Cr4InAuS8 in F-43m, cubic, neutral In antisite on the Cr site (InCr), simulation box of 28 atoms by DFT (r2SCAN) => net magnetic moment of the simulation cell (spin only) 21 μB, maximum local spin moment 2.906 μB
SnC2O4 in C2/c, monoclinic, As substituting for Sn (AsSn), substituted fraction x = 1/6 by DFT (r2SCAN) => net magnetic moment of the simulation cell (spin only) 1 μB, maximum local spin moment 0.056 μB
MoW3S4Se2Te2 in P3m1, trigonal, Cl substituting for S (ClS) (site 4 of 4), substituted fraction x = 1/16 by r2SCAN0 (remark: doubtful) => net magnetic moment of the simulation cell (spin only) 0.500 μB, maximum local spin moment 0.207 μB
NbLaBa2O6 in C2/m, monoclinic, Sn substituting for Nb (SnNb), 16.7% Sn doping by DFT (r2SCAN) => net magnetic moment of the simulation cell (spin only) 1 μB, maximum local spin moment 0.081 μB
HfSe3 in P21/m, Co substituting for Se (site 1 of 3), 1 in 24 by BEEF-vdW (remark: doubtful: the moment doesn't fit the electron count, so bands are partly filled on this k-mesh) => net magnetic moment of the simulation cell (spin only) 0.517 μB, maximum local spin moment 0.507 μB
Zr2N2O in C2/m, neutral Zr vacancy (6-fold site), 30-atom cell by DFT (PBEsol) (remark: doubtful: the moment doesn't fit the electron count, so bands are partly filled on this k-mesh) => net magnetic moment of the simulation cell (spin only) 2.914 μB, maximum local spin moment 0.575 μB
VSrSi2O7 in P21/m, monoclinic, In substituting for vanadium (In_V), substituted fraction x = 1/4 by DFT (PBEsol) (remark: doubtful: it relaxed to a cell whose proportions differ from the given one's by over 8%) => net magnetic moment of the simulation cell (spin only) 2 μB, maximum local spin moment 0.511 μB
Ga2In2P3As in Fmm2, orthorhombic, neutral interstitial As (As_i), simulation box of 32 atoms by DFT (PBEsol) (remark: doubtful: the moment doesn't fit the electron count, so bands are partly filled on this k-mesh) => net magnetic moment of the simulation cell (spin only) 0.556 μB, maximum local spin moment 0.094 μB
antiperovskite SnCa3O in Pm-3m, cubic, Bi substituting for Sn (BiSn), substituted fraction x = 1/8 by DFT (LDA) (remark: doubtful) => net magnetic moment of the simulation cell (spin only) 0.001 μB, maximum local spin moment 0.000 μB
rhombohedral BiFeO3 in R3c, Ni substituting for Fe, 1 in 6 by DFT (PBEsol) => net magnetic moment of the simulation cell (spin only) 1.991 μB, maximum local spin moment 3.592 μB
kagome-staircase V2Ni3O8, Co substituting for vanadium (Co_V), substituted fraction x = 1/4 by DFT (PBEsol) (remark: doubtful) => net magnetic moment of the simulation cell (spin only) 6.023 μB, maximum local spin moment 2.396 μB
In3Se4 in R-3m, rhombohedral, Mn substituting for In (MnIn) (3-fold site), substituted fraction x = 1/12 by HSE06+D3(BJ) => net magnetic moment of the simulation cell (spin only) 4.92 μB, maximum local spin moment 4.527 μB